| compound | space group | system | functional | E_vac (most electronegative element) [eV] | vacancy-induced change in total magnetic moment [Bohr magnetons] |
|---|---|---|---|---|---|
| YHfN2 | R-3m | V_N (q = 0) center | r²SCAN | 4.43 | 0.00 |
| Ti5VC4 | C2/m | neutral C vacancy | r²SCAN | 1.05 | 0.00 |
| KZn4Sb3O12 | R3 | neutral O vacancy | r²SCAN | 3.43 | 0.00 |
| Y2HfN3 | Immm | neutral N vacancy | r²SCAN | 4.33 | 0.00 |
| AgHg2GaS4 | I-42m | V_S (q = 0) center | r2SCAN+rVV10 | 1.62 | 0.00 |